rhombohedral Mn5Fe2H12 in R3 by r²SCAN → volumetric mass density 4.47 g/cm3, formation energy with respect to competing phases 69 meV per atom, cohesive energy per atom 2.85 eV per atom, DOS at EF 0.12 per eV per atom
orthorhombic YMg4Cu in Cmmm by r²SCAN → volumetric mass density 3.15 g/cm3, formation energy with respect to competing phases -3 meV per atom, cohesive energy per atom 2.61 eV per atom, DOS at EF 0.49 per eV per atom
trigonal Na2Ca5Si4S8 in P-3m1 by r2SCAN+rVV10 → volumetric mass density 2.39 g/cm3, formation energy with respect to competing phases 129 meV per atom, cohesive energy per atom 4.57 eV per atom
rhombohedral MoTc6N in R-3 by r²SCAN → volumetric mass density 10.84 g/cm3, formation energy with respect to competing phases 111 meV per atom, cohesive energy per atom 6.02 eV per atom, DOS at EF 0.93 per eV per atom
rhombohedral NaMo3Tc3Te3Se5 in R3 by r2SCAN+rVV10 → volumetric mass density 6.89 g/cm3, formation energy with respect to competing phases 23 meV per atom, cohesive energy per atom 4.59 eV per atom
kesterite-type Cu2ZnSiSe4 by r²SCAN → volumetric mass density 5.27 g/cm3, formation energy with respect to competing phases 0 meV per atom, cohesive energy per atom 3.50 eV per atom [measured: Cu2ZnSiSe4 (wurtz-stannite, Pmn21): density 5.242 g/cm³ (300 K, X-ray)]
tetragonal BaAg2SiTe4 in I-42m by r²SCAN → volumetric mass density 5.72 g/cm3, formation energy with respect to competing phases 8 meV per atom, cohesive energy per atom 3.32 eV per atom
monoclinic MgTa4O11 in C2 by r²SCAN → volumetric mass density 8.18 g/cm3, formation energy with respect to competing phases 20 meV per atom, cohesive energy per atom 7.15 eV per atom
orthorhombic GaO in Imm2 by r²SCAN → volumetric mass density 4.65 g/cm3, cohesive energy per atom 4.57 eV per atom
monoclinic KSbP2S6 in P21 by r²SCAN → volumetric mass density 2.69 g/cm3, formation energy with respect to competing phases -25 meV per atom, cohesive energy per atom 3.37 eV per atom
monoclinic Rb3Ca2VW2O12 in C2/c by r²SCAN → volumetric mass density 4.18 g/cm3, formation energy with respect to competing phases 29 meV per atom, cohesive energy per atom 5.71 eV per atom
cubic Cu3Sn2Si3P6 in I-43m by r2SCAN+rVV10 → volumetric mass density 4.66 g/cm3, formation energy with respect to competing phases 61 meV per atom, cohesive energy per atom 4.08 eV per atom
monoclinic Hg2SnS2Br2 in P21/c by r2SCAN+rVV10 → volumetric mass density 6.34 g/cm3, formation energy with respect to competing phases 8 meV per atom, cohesive energy per atom 2.51 eV per atom
TiTa7 in Pm-3 by r²SCAN → volumetric mass density 14.96 g/cm3, cohesive energy per atom 7.53 eV per atom, DOS at EF 1.004 per eV per atom
hexagonal La4NdO3 in P63/mmc by r²SCAN → volumetric mass density 6.86 g/cm3, formation energy with respect to competing phases 71 meV per atom, DOS at EF 0.53 per eV per atom
hexagonal ordered Hf0.5Zr0.5Se in P-6m2 by r2SCAN+rVV10 → volumetric mass density 8.96 g/cm3, cohesive energy per atom 5.72 eV per atom, DOS at EF 0.173 per eV per atom